Calculated properties

Calculations on BaTiO3 (space group Cmcm) with r²SCAN yield a shear modulus of 30 GPa and a Young's modulus of 80 GPa. In experiments on BaTiO3 (P4mm), the Young's modulus is 110 GPa (ceramic, poled). In experiments on BaTiO3 (tetragonal, P4mm), the shear modulus is 67 GPa (293 K, polycrystal average from single-crystal data).